We ran r2SCAN+rVV10 on K2Ag2PuTe4 (C2/m) and found that its magnetic moment is 0.00 μB/atom. We ran r2SCAN+U on CdVF<sub>6</sub> (P-1) and found that its elastic constant (C44) is 27.5 GPa, its elastic constant (C55) is 30.1 GPa, its elastic constant (C66) is 14.2 GPa, its elastic constant (C14) is -13.2 GPa, its elastic constant (C15) is 11.9 GPa and its elastic constant (C16) is -2.3 GPa. We ran r2SCAN with spin–orbit coupling on ZrTi<sub>2</sub>V (P4/mmm) and found that its orbital moments (spins along c, Zr) is -0.003 μB, its orbital moments (spins along c, V) is -0.021 μB, its orbital moments (spins along a, Zr) is -0.005 μB and its orbital moments (spins along a, V) is -0.021 μB. When SmMnSi2 (Cmcm) is calculated with r²SCAN, the states at the Fermi level per eV per atom of its element (Sm 5d) is 0.28, the states at the Fermi level per eV per atom of its element (Mn 3d) is 0.46 and the states at the Fermi level per eV per atom of its element (Si 3p) is 0.11.